Calculated properties

| Compound | Theory | Remark | Atomic adsorption energy with respect to the isolated atom (negative means binding) [eV] |
|---|---|---|---|
| lone Al ad-atom directly on MgO(100), with no layer in between | r2SCAN+rVV10 | this method missed its lab check on metal adatoms | -1.474 |
| Ga adatom on Ru(10-10) | DFT (PBEsol) | the same calculation in r2SCAN+rVV10 missed its lab check on metal adatoms | -4.459 |